Computed values

Ac4OsCI2 in #164
functional: r2SCAN
computed bandgap energy: 0.0 eV

FeBe4Al in F-43m
functional: r2SCAN
heat of formation: -0.2 eV atom⁻¹